First-principles data

According to r²SCAN+rVV10, RbOsCl6 (space group R-3) has a ρ_calc of 3.92 g/cm3, an E_compound − E_competing phases of 11 meV/atom and an atomisation energy per atom of 3.32 eV atom⁻¹.